First-principles data

| formula | space group | functional | result |
|---|---|---|---|
| Sc4CPS2 | P2/m | DFT (r2SCAN) | electron occupation of the 3p subshell per sulfur atom 4.8; occupied S 3p band centre relative to EF -4.77 eV |
| C10H6F3LiN6 | P-1 | r2SCAN+SOC | valence-band spin splitting 0.00 meV; valence-band spin-splitting constant 0.00 eV Å; spin-orbit-induced spin splitting in the conduction band 0.00 meV; SOC-induced spin-splitting parameter α (conduction band) 0.00 eV Å |
| Mn3Pd3Pt2 | Cmmm | DFT (r2SCAN) | DOS at EF 0.41 per eV per atom |
| NiRhAs | Pnma | DFT (r2SCAN) | DOS at EF 0.26 per eV per atom |
| Ti3Ni2IrAl3 | P-62m | DFT (r2SCAN) | magnetic moment 0.19 μB per atom |
| Sc2NTe | R-3m | DFT (r2SCAN) | DOS at EF with SOC 0.63 per eV per atom |
| Rh2MnSb | I4/mmm | DFT (r2SCAN) | Rh 4d partial density of states at the Fermi level per eV per Rh atom 0.32; Mn 3d partial density of states at the Fermi level per eV per Mn atom 0.23; Sb 5s partial density of states at the Fermi level per eV per Sb atom 0.029; Sb 5p partial density of states at the Fermi level per eV per Sb atom 0.25 |
| K2MgF4 | I4/mmm | DFT (r2SCAN) | conduction-band effective mass 0.58 m0 |